Computed values

LaCoSi₃ (I4mm, No. 107)
functional: r2SCAN
cell volume per atom: 16.7 Å3/atom

YLuAg₂Te₄ (P3̄m1, No. 164), m/n superlattice, m = 1, n = 1
functional: HSE06
mass density: 7.194 g/cc
mean nearest-neighbour distance: 3.049 Å
lattice parameter along the a axis: 4.331 Å
unit cell dimension c: 14.07 Å
Lu–neighbour distance averaged over the 6 closest atoms: 3.048 Å
Y–neighbour distance averaged over the 6 closest atoms: 3.079 Å

NpO2F2, sheet
functional: PBEsol+U+SOC
conduction band minimum below the vacuum level: 6.54 eV

YTi₂Co (P2₁/m, No. 11)
functional: PBEsol
electronic density of states near the Fermi level (within about 0.4 eV): 1.248 states/eV per atom